Simulation summary

1. tetragonal Ta2AsPO10 [P-4m2]: hybrid DFT (HSE06) (remark: doubtful: it includes the strain energy of another functional's geometry) mixing energy relative to TaPO5 and TaAsO5 in the P4/nmm structure 13.43 meV/atom